formula & space group & system & theory & result & experiment \\
\hline
SiSe2 & P-3m1 & -3% uniaxial strain along [11-20], other dimensions held & SCAN0 & calculated lowest direct band-gap energy E$_{dir}$ 2.848 eV & - \\
Mg3Sn2ZnO6 & P4mm & at 3 GPa & HSE06+D3 & calculated lowest direct band-gap energy E$_{dir}$ 2.599 eV & - \\
Ba$_2$SiO$_4$ (dibarium silicate) & P2$_1$/m & - & HSE06 & calculated lowest direct band-gap energy E$_{dir}$ 6.052 eV & - \\
titania(H) & - & - & PBEsol & calculated lowest direct band-gap energy E$_{dir}$ 2.658 eV & TiO2 (anatase, I41/amd): smallest direct gap 3.5 eV \\
ZrSnSi2O8 & I-4 & - & HSE06 & calculated lowest direct band-gap energy E$_{dir}$ 4.818 eV; median energy of optical transitions 11.63 eV & - \\
Sn5GeN8 & R-3m & - & HSE06 & calculated lowest direct band-gap energy E$_{dir}$ 1.475 eV & - \\
ordered As$_2$S$_{1.5}$Te$_{1.5}$ & Cm & - & r²SCAN+rVV10 & calculated lowest direct band-gap energy E$_{dir}$ 0.739 eV & - \\
GaAl$_7$P$_2$As$_6$ & Pm & - & HSE06 & calculated lowest direct band-gap energy E$_{dir}$ 2.127 eV & - \\